Simulation summary

With r2SCAN, we obtain for Ta$_\text{Co}$ in Heusler AlCo$_2$Ti (Fm$\bar{3}$m, No. 225) (with 6.25% tantalum) (remark: doubtful) a density of states within about 0.4 eV of the Fermi level of 0.353 states/eV per atom, a spin polarisation near the Fermi level of 56.91 %, a net spin moment of the cell of 10 μB and a largest spin moment on one atom of 1.084 μB.
With HSE06, we obtain for neutral Al$_\text{Ag}$ in Ag$_2$Al$_3$La (P6/mmm, No. 191) (supercell size: 36 atoms) a density of states within about 0.4 eV of the Fermi level of 0.277 states/eV per atom.
Calculations on Mo$_\text{W}$ in Si$_{10}$TaV$_2$W$_2$ (I4/mmm, No. 139) (with 25% molybdenum) with HSE06 yield a density of states within about 0.4 eV of the Fermi level of 0.228 states/eV per atom.
With PBEsol, we obtain for Co$_\text{Pd}$ in CuHfPd (P4/nmm, No. 129) (1 in every 8 substituted) a density of states within about 0.4 eV of the Fermi level of 0.381 states/eV per atom.
With r2SCAN, we obtain for neutral Fe$_\text{i}$ in Ba$_2$F$_2$Fe$_2$OSe$_2$ (I4/mmm, No. 139) (supercell size: 36 atoms) a density of states within about 0.4 eV of the Fermi level of 0.147 states/eV per atom, a spin polarisation near the Fermi level of -99.48 %, a net spin moment of the cell of 34 μB and a largest spin moment on one atom of 3.382 μB.
With r2SCAN, we obtain for Li substituting for Cu in CuAl7 (P4/mmm) (1 in 4) (remark: doubtful) a density of states within about 0.4 eV of the Fermi level of 0.326 states/eV per atom.
Calculations on neutral Rh$_\text{Sn}$ in PtRh$_2$Sn (P4/mmm, No. 123) (supercell size: 32 atoms) with r2SCAN+SOC yield a density of states within about 0.4 eV of the Fermi level of 0.895 states/eV per atom.
Calculations on neutral V$_\text{Al}$ in AlIr$_7$ (Fm$\bar{3}$m, No. 225) (supercell size: 32 atoms) with rev-vdW-DF2 (remark: doubtful) yield a density of states within about 0.4 eV of the Fermi level of 0.826 states/eV per atom.
Calculations on neutral Ag$_\text{Au}$ in Ag$_2$Au (I4/mmm, No. 139) (supercell size: 27 atoms) with HISS yield a density of states within about 0.4 eV of the Fermi level of 0.242 states/eV per atom.
With HISS, we obtain for C$_6$Ti$_5$Zr (C2/m, No. 12) a density of states within about 0.4 eV of the Fermi level of 0.082 states/eV per atom.
With r2SCAN, we obtain for NbPt$_5$Ta$_3$ (Imm2, No. 44) a density of states within about 0.4 eV of the Fermi level of 0.846 states/eV per atom and an energy of mixing from Ta4Pt5 and Nb4Pt5 in the I4/mmm structure of -2.266 meV/atom.
Calculations on RhPdCuIn (F-43m) with HSE03 yield a density of states within about 0.4 eV of the Fermi level of 0.211 states/eV per atom, a shear modulus (Hill average) of 60.59 GPa, a Young's modulus (Hill average) of 161.4 GPa, an elastic constant C11 of 205.4 GPa, an elastic constant C12 of 137.3 GPa and an elastic constant C44 of 89.06 GPa.
Calculations on BFeSr (P4/nmm, No. 129) with MS-B86bl yield a density of states within about 0.4 eV of the Fermi level of 0.546 states/eV per atom, a spin polarisation near the Fermi level of -31.61 % and a largest spin moment on one atom of 0.930 μB.
With r2SCAN+rVV10, we obtain for N$_\text{O}$ (4-fold site) in Cu$_3$FeO$_6$ (Cmmm, No. 65) (1 in every 18 substituted) (remark: not the ground state) a density of states within about 0.4 eV of the Fermi level of 0.356 states/eV per atom, a spin polarisation near the Fermi level of -19.55 %, a net spin moment of the cell of 15.97 μB and a largest spin moment on one atom of 3.328 μB.
Calculations on Cu$_4$Hf$_2$Ni$_3$ (C2/m, No. 12) with r2SCAN yield a density of states within about 0.4 eV of the Fermi level of 0.497 states/eV per atom.
With vdW-DF3-opt1, we obtain for Nb$_2$Pt$_5$Ta$_2$ (Immm, No. 71) a density of states within about 0.4 eV of the Fermi level of 0.915 states/eV per atom.